Calculated properties

compound & symmetry & functional & remark & ΔH_mix relative to BiSeI (Pnma) and BiSeBr (Pnma) [meV atom⁻¹] \\
\hline
Bi2Se2IBr & Pmn21 & PET-OMAD-S (machine-learned potential) & doubtful: the cell and its end members may not have kept one structure & 2.843 \\